Computed values

## monoclinic LaBiO3 in No. 14
DD-PBE0 results
theoretical widest gap near the Fermi level: 3.118 eV
theoretical gap between filled and empty levels: 3.118 eV

## hexagonal Sc3GeN2 in No. 194
HSE06 results
density of states within about 0.4 eV of the Fermi level: 0.183 states/eV per atom